## amorphous In-Ga-Zn-O (In:Ga:Zn = 1:4:1), O atom (bonded to 2 Ga and 1 Zn at 1.85 to 1.99 Å), quenched sample no. 8, free of defects
DFT-r2SCAN results
remark: such values missed their lab check; a learned potential made the glass
¹⁷O quadrupole coupling constant (C_Q): 5.62 MHz
quadrupolar asymmetry parameter η$_{Q}$: 0.72

## amorphous In-Ga-Zn-O (In:Ga:Zn = 10:1:1), O atom (bonded to 2 In and 1 Ga; 3.17 Å from the defect) at interstitial H (charge -1; as a hydroxyl; nearest metals In at 2.5 Å, In at 2.7 Å, In at 2.8 Å, Ga at 2.8 Å and Ga at 2.9 Å)
HSE06 on r²SCAN geometries results
remark: such values missed their lab check; a learned potential made the glass; it may ionize in a larger cell; metals trap two of the electrons, and in HSE06 such forms are almost never as stable as charge +1
¹⁷O quadrupole coupling constant (C_Q): -4.45 MHz

## a-Ga-Zn-O (cation ratio Ga:Zn = 1:5), O atom (bonded to 2 Ga and 1 Zn; 3.52 Å from the defect) at interstitial H (charge -1; as a hydroxyl; nearest metals Zn at 2.5 Å, Zn at 2.5 Å, Zn at 2.8 Å, Zn at 2.9 Å and Ga at 3.0 Å)
HSE06 on r²SCAN geometries results
remark: such values missed their lab check; a learned potential made the glass; metals trap two of the electrons, and in HSE06 such forms are almost never as stable as charge +1; includes a lasting rearrangement of the glass
¹⁷O quadrupole coupling constant (C_Q): 5.29 MHz

## a-In-Ga-O (cation ratio In:Ga = 1:1), O atom (bonded to 2 In and 1 Ga; 3.05 Å from the defect) at an O vacancy (charge 0; the missing O was bonded to 1 In and 2 Ga; nearest metals Ga at 1.4 Å, In at 1.9 Å, Ga at 2.2 Å, In at 3.6 Å and Ga at 3.7 Å)
HSE06 on r²SCAN geometries results
remark: such values missed their lab check; a learned potential made the glass
¹⁷O quadrupole coupling constant (C_Q): 2.28 MHz

## amorphous In-Ga oxide (In:Ga = 2:1), O atom (bonded to 3 In and 1 Ga; 2.87 Å from the defect) at two interstitial H from a split H2 (charge 0; as one H on metal and a hydroxyl; the metals nearest to either H are In at 1.7 Å, Ga at 2.5 Å, In at 2.7 Å, In at 2.8 Å and In at 3.0 Å)
DFT-r2SCAN results
remark: such values missed their lab check; a learned potential made the glass
¹⁷O quadrupole coupling constant (C_Q): 2.15 MHz
quadrupolar asymmetry parameter η$_{Q}$: 0.87

## amorphous In-Zn oxide (In:Zn = 1:5), O atom (bonded to 4 Zn at 1.93 to 1.99 Å), defect-free, quenched sample 5
HSE06 on r²SCAN geometries results
remark: such values missed their lab check; a learned potential made the glass
¹⁷O quadrupole coupling constant (C_Q): -2.34 MHz

## non-crystalline Ga$_{2}$O$_{3}$, O atom (bonded to 3 Ga; 3.63 Å from the defect) at interstitial H (charge +1; as a hydroxyl; nearest metals Ga at 2.3 Å, Ga at 2.4 Å, Ga at 2.7 Å, Ga at 2.7 Å and Ga at 3.0 Å)
HSE06 on r²SCAN geometries results
remark: such values missed their lab check; a learned potential made the glass
¹⁷O quadrupole coupling constant (C_Q): 5.13 MHz

## amorphous In-Ga-Zn-O (In:Ga:Zn = 2:1:3), O atom (bonded to 2 In and 2 Zn; 3.61 Å from the defect) at interstitial H (charge -1; as a hydroxyl; nearest metals Zn at 2.3 Å, In at 2.5 Å, Zn at 2.6 Å, In at 2.8 Å and In at 2.8 Å)
HSE06 on r²SCAN geometries results
remark: such values missed their lab check; a learned potential made the glass; it may ionize in a larger cell; metals trap two of the electrons, and in HSE06 such forms are almost never as stable as charge +1
¹⁷O quadrupole coupling constant (C_Q): 2.60 MHz

## amorphous In-Ga-Zn-O (In:Ga:Zn = 1:3:2), O atom (bonded to 3 Ga; 3.00 Å from the defect) at an O vacancy holding one H (charge +1; as H on metal; the missing O was bonded to 2 Ga and 1 Zn; nearest metals Ga at 1.8 Å, Ga at 1.9 Å, Zn at 2.2 Å, Ga at 2.9 Å and Zn at 3.4 Å)
HSE06 on r²SCAN geometries results
remark: such values missed their lab check; a learned potential made the glass
¹⁷O quadrupole coupling constant (C_Q): 6.14 MHz

## a-In-Ga-O (cation ratio In:Ga = 1:5), O atom (bonded to 3 Ga at 1.87 to 1.90 Å), quenched sample no. 5, free of defects
DFT-r2SCAN results
remark: such values missed their lab check; a learned potential made the glass
¹⁷O quadrupole coupling constant (C_Q): 5.60 MHz
quadrupolar asymmetry parameter η$_{Q}$: 0.48

## amorphous Ga-Zn oxide (Ga:Zn = 2:1), O atom (bonded to 2 Ga; to 3 Ga without the defect; 2.61 Å from the defect) at interstitial H (charge +1; as a hydroxyl; nearest metals Ga at 2.4 Å, Ga at 2.4 Å, Ga at 2.6 Å, Ga at 2.9 Å and Ga at 2.9 Å)
DFT-r2SCAN results
remark: such values missed their lab check; a learned potential made the glass; includes a lasting rearrangement of the glass
¹⁷O quadrupole coupling constant (C_Q): -6.92 MHz
quadrupolar asymmetry parameter η$_{Q}$: 0.43

## amorphous In-Ga-Zn-O (In:Ga:Zn = 3:2:1), O atom (bonded to 1 In and 2 Ga; to 2 In and 2 Ga without the defect; 3.31 Å from the defect) at an O vacancy holding two H (charge +2; as one H on metal and a hydroxyl; the missing O was bonded to 2 In, 1 Ga and 1 Zn; nearest metals Zn at 1.8 Å, Ga at 1.9 Å, In at 2.8 Å, In at 2.8 Å and In at 3.2 Å)
LAK on r²SCAN geometries results
remark: such values missed their lab check; a learned potential made the glass
¹⁷O quadrupole coupling constant (C_Q): 3.68 MHz

## amorphous In-Zn oxide (In:Zn = 1:3), O atom (bonded to 4 Zn; 2.88 Å from the defect) at interstitial H (charge +1; as a hydroxyl; nearest metals Zn at 2.3 Å, Zn at 2.4 Å, In at 2.6 Å, In at 2.8 Å and In at 2.9 Å)
LAK on r²SCAN geometries results
remark: such values missed their lab check; a learned potential made the glass
¹⁷O quadrupole coupling constant (C_Q): 1.59 MHz

## amorphous In-Ga-Zn-O (In:Ga:Zn = 1:1:2), O atom (bonded to 2 In and 1 Zn; 3.68 Å from the defect) at an O vacancy (charge +2; the missing O was bonded to 2 In and 2 Zn; nearest metals Zn at 2.3 Å, In at 2.3 Å, In at 2.4 Å, Zn at 2.9 Å and Zn at 3.2 Å)
DFT-r2SCAN results
remark: such values missed their lab check; a learned potential made the glass; includes a lasting rearrangement of the glass
¹⁷O quadrupole coupling constant (C_Q): 4.03 MHz
quadrupolar asymmetry parameter η$_{Q}$: 0.60

## a-In-Ga-O (cation ratio In:Ga = 1:2), O atom (bonded to 2 In and 2 Ga; to 2 In and 1 Ga without the defect; 2.49 Å from the defect) at interstitial H (charge -1; as H on metal; nearest metals Ga at 1.7 Å, In at 1.9 Å, Ga at 3.0 Å, Ga at 3.3 Å and In at 3.3 Å)
HSE06 on r²SCAN geometries results
remark: such values missed their lab check; a learned potential made the glass; usually not the lowest form at this charge
¹⁷O quadrupole coupling constant (C_Q): 4.78 MHz

## amorphous In-Ga-Zn-O (In:Ga:Zn = 5:1:3), O atom (neighbours Ga at 1.88 Å (which has 3 O), In at 2.05 Å (5 O), In at 2.18 Å (6 O); 2.96 Å from the defect) at an O vacancy (charge 0; the missing O was bonded to 1 In, 1 Ga and 1 Zn; nearest metals Ga at 1.4 Å, Zn at 1.6 Å, In at 2.1 Å, Zn at 3.3 Å and Zn at 3.4 Å)
LAK on r²SCAN geometries results
remark: such values missed their lab check; a learned potential made the glass
¹⁷O quadrupole coupling constant (C_Q): 4.62 MHz
quadrupolar asymmetry parameter η$_{Q}$: 0.48

## amorphous In-Ga-Zn-O (In:Ga:Zn = 1:3:6), O atom (bonded to 2 Ga and 1 Zn at 1.84 to 1.99 Å), quenched sample no. 8, free of defects
DFT-r2SCAN results
remark: such values missed their lab check; a learned potential made the glass
¹⁷O quadrupole coupling constant (C_Q): 5.28 MHz
quadrupolar asymmetry parameter η$_{Q}$: 0.44

## amorphous In-Ga-Zn-O (In:Ga:Zn = 2:1:2), O atom (of a hydroxyl; neighbours Zn at 2.07 Å (which has 4 O), In at 2.13 Å (6 O), In at 2.19 Å (5 O); H at 0.998 Å; 1.0 Å from the defect) at interstitial H (charge +1; as a hydroxyl; nearest metals Zn at 2.4 Å, Zn at 2.4 Å, In at 2.5 Å, In at 2.6 Å and Ga at 2.7 Å)
DFT-r2SCAN results
remark: such values missed their lab check; a learned potential made the glass
¹⁷O quadrupole coupling constant (C_Q): -3.79 MHz
quadrupolar asymmetry parameter η$_{Q}$: 0.77

## a-In-Zn-O (cation ratio In:Zn = 5:1), O atom (bonded to 3 In at 2.10 to 2.15 Å), quenched sample no. 7, free of defects
HSE06 on r²SCAN geometries results
remark: such values missed their lab check; a learned potential made the glass
¹⁷O quadrupole coupling constant (C_Q): 2.87 MHz

## amorphous In-Zn oxide (In:Zn = 2:1), O atom (bonded to 3 In and 1 Zn; 3.38 Å from the defect) at an O vacancy (charge +2; the missing O was bonded to 3 In; nearest metals In at 2.0 Å, In at 2.0 Å, In at 2.2 Å, In at 3.4 Å and In at 3.4 Å)
LAK on r²SCAN geometries results
remark: such values missed their lab check; a learned potential made the glass
¹⁷O quadrupole coupling constant (C_Q): 4.39 MHz

## a-Ga-Zn-O (cation ratio Ga:Zn = 1:2), O atom (bonded to 1 Ga and 2 Zn; 2.90 Å from the defect) at interstitial H (charge -1; as H on metal; nearest metals Ga at 1.6 Å, Zn at 2.9 Å, Zn at 3.1 Å, Ga at 3.2 Å and Zn at 3.4 Å)
LAK on r²SCAN geometries results
remark: such values missed their lab check; a learned potential made the glass; usually not the lowest form at this charge
¹⁷O quadrupole coupling constant (C_Q): 5.01 MHz

## amorphous In-Ga-Zn-O (In:Ga:Zn = 5:1:6), O atom (bonded to 2 In and 3 Zn; to 1 In and 3 Zn without the defect; 3.85 Å from the defect) at interstitial H (charge +1; as a hydroxyl; nearest metals Zn at 2.5 Å, Zn at 2.5 Å, Zn at 2.5 Å, Zn at 2.6 Å and Zn at 2.8 Å)
DFT-r2SCAN results
remark: such values missed their lab check; a learned potential made the glass; includes a lasting rearrangement of the glass
¹⁷O quadrupole coupling constant (C_Q): -2.14 MHz
quadrupolar asymmetry parameter η$_{Q}$: 0.52

## a-Ga-Zn-O (cation ratio Ga:Zn = 1:1), O atom (bonded to 1 Ga and 2 Zn at 1.81 to 2.02 Å), quenched sample no. 3, free of defects
HSE06 on r²SCAN geometries results
remark: such values missed their lab check; a learned potential made the glass
¹⁷O quadrupole coupling constant (C_Q): 3.49 MHz

## a-In-Zn-O (cation ratio In:Zn = 1:2), O atom (bonded to 2 In and 2 Zn; 2.71 Å from the defect) at an O vacancy holding one H (charge -1; as H on metal; the missing O was bonded to 5 Zn; nearest metals Zn at 1.8 Å, Zn at 1.9 Å, Zn at 2.1 Å, Zn at 2.2 Å and Zn at 2.3 Å)
DFT-r2SCAN results
remark: such values missed their lab check; a learned potential made the glass; it may ionize in a larger cell; metals trap two of the electrons, and in HSE06 such forms are almost never as stable as charge +1
¹⁷O quadrupole coupling constant (C_Q): 3.46 MHz
quadrupolar asymmetry parameter η$_{Q}$: 0.40

## amorphous In-Ga-Zn-O (In:Ga:Zn = 4:1:1), O atom (bonded to 3 In; 3.00 Å from the defect) at an O vacancy (charge +2; the missing O was bonded to 2 In and 1 Zn; nearest metals In at 2.3 Å, Zn at 2.4 Å, In at 2.6 Å, Zn at 2.9 Å and In at 3.1 Å)
LAK on r²SCAN geometries results
remark: such values missed their lab check; a learned potential made the glass
¹⁷O quadrupole coupling constant (C_Q): 5.95 MHz

## a-Ga-Zn-O (cation ratio Ga:Zn = 5:1), O atom (bonded to 3 Ga; 2.87 Å from the defect) at interstitial H (charge -1; as a hydroxyl; nearest metals Zn at 2.5 Å, Ga at 2.5 Å, Ga at 2.5 Å, Ga at 2.6 Å and Ga at 2.8 Å)
DFT-r2SCAN results
remark: such values missed their lab check; a learned potential made the glass; metals trap two of the electrons; includes a lasting rearrangement of the glass
¹⁷O quadrupole coupling constant (C_Q): 5.18 MHz
quadrupolar asymmetry parameter η$_{Q}$: 0.47

## amorphous In-Ga-Zn-O (In:Ga:Zn = 1:2:1), O atom (bonded to 1 In, 2 Ga and 1 Zn at 2.00 to 2.19 Å), quenched sample no. 5, free of defects
HSE06 on r²SCAN geometries results
remark: such values missed their lab check; a learned potential made the glass
¹⁷O quadrupole coupling constant (C_Q): -1.75 MHz

## amorphous InGaZnO$_{4}$ cooled from the melt at 3 K/ps, O atom (bonded to 2 In, 1 Ga and 1 Zn; 2.70 Å from the defect) at an O vacancy with one H 2.4 Å away (charge -1; as H on metal; the missing O was bonded to 2 Ga and 1 Zn; the metals nearest to the vacant site are Zn at 1.4 Å, Ga at 1.4 Å, Ga at 2.0 Å, Zn at 3.4 Å and Zn at 3.7 Å)
DFT-r2SCAN results
remark: such values missed their lab check; a learned potential made the glass; it may ionize in a larger cell; metals trap two of the electrons, and in HSE06 such forms are almost never as stable as charge +1
¹⁷O quadrupole coupling constant (C_Q): 2.51 MHz
quadrupolar asymmetry parameter η$_{Q}$: 0.67

## amorphous In-Ga-Zn-O (In:Ga:Zn = 2:1:1), O atom (bonded to 2 In, 1 Ga and 1 Zn; to 3 In without the defect; 3.93 Å from the defect) at an O vacancy (charge 0; the missing O was bonded to 3 In and 1 Zn; nearest metals In at 1.8 Å, Zn at 2.1 Å, In at 2.3 Å, In at 2.3 Å and Ga at 3.3 Å)
DFT-r2SCAN results
remark: such values missed their lab check; a learned potential made the glass
¹⁷O quadrupole coupling constant (C_Q): 2.62 MHz
quadrupolar asymmetry parameter η$_{Q}$: 0.55

## a-In-Ga-O (cation ratio In:Ga = 3:1), O atom (bonded to 2 In and 2 Ga at 1.84 to 2.36 Å), quenched sample no. 6, free of defects
HSE06 on r²SCAN geometries results
remark: such values missed their lab check; a learned potential made the glass
¹⁷O quadrupole coupling constant (C_Q): -2.72 MHz

## amorphous In-Zn oxide (In:Zn = 1:1), O atom (bonded to 2 In and 2 Zn; 3.49 Å from the defect) at interstitial H (charge -1; as H on metal; nearest metals In at 1.8 Å, In at 2.7 Å, Zn at 2.9 Å, In at 2.9 Å and Zn at 3.5 Å)
LAK on r²SCAN geometries results
remark: such values missed their lab check; a learned potential made the glass; the structure isn't a minimum in HSE06; usually not the lowest form at this charge
¹⁷O quadrupole coupling constant (C_Q): -2.38 MHz

## non-crystalline In$_{2}$O$_{3}$, O atom (bonded to 4 In; 3.26 Å from the defect) at interstitial H (charge +1; as a hydroxyl; nearest metals In at 2.6 Å, In at 2.6 Å, In at 2.6 Å, In at 2.7 Å and In at 2.8 Å)
LAK on r²SCAN geometries results
remark: such values missed their lab check; a learned potential made the glass
¹⁷O quadrupole coupling constant (C_Q): 2.11 MHz